compound & symmetry & case & method & remark & result \\
\hline
ordered ScIn0.5Ga0.5O3 & R3, #146 & neutral Sc vacancy (site 1 of 2), 40-atom cell & DFT-PBEsol & - & net spin moment of the cell 3 μB; largest spin moment on one atom 0.451 μB \\
Si6CN7 & P1 & close pair & DFT (r2SCAN) & doubtful & net spin moment of the cell 2 μB \\
ordered In0.25Ga0.75Se0.75S0.25 & P3m1, #156 & neutral H interstitial, 32-atom cell & rev-vdW-DF2 & doubtful: the moment doesn't fit the electron count, so bands are partly filled on this k-mesh & net spin moment of the cell 0.556 μB; largest spin moment on one atom 0.086 μB \\
MoSe2 (molybdenum selenide) & P63/mmc, #194 & Bi substitutional on Mo, under -3% of biaxial strain in the (0001) plane, 1 in 8 & PBE+D3(BJ) & doubtful: the moment doesn't fit the electron count, so bands are partly filled on this k-mesh & net spin moment of the cell 0.623 μB; largest spin moment on one atom 0.060 μB \\
Sb2Te3 & - & As substitutional on Te (6-fold site) in a sheet, under -2% of biaxial strain in its plane, 8.33% As & DFT-PBE & doubtful & net spin moment of the cell 0.284 μB; largest spin moment on one atom 0.043 μB \\
CaCdF4 (calcium cadmium fluoride) & P4/mmm, #123 & Y substitutional on Cd, 1 in 4 & WC & doubtful & net spin moment of the cell 0.224 μB; largest spin moment on one atom 0.050 μB \\
ordered Mg0.25Zn0.75O & Pmm2, #25 & N substitutional on O (next to 1 Mg and 3 Zn), 1 in 16 & DFT-PBE & - & net spin moment of the cell 0.999 μB; largest spin moment on one atom 0.405 μB \\
Ge5SiN8 & Pm & Ga substituting for Ge (site 1 of 5), 1 in 10 & DFT-PBEsol & doubtful & net spin moment of the cell 0.017 μB; largest spin moment on one atom 0.133 μB \\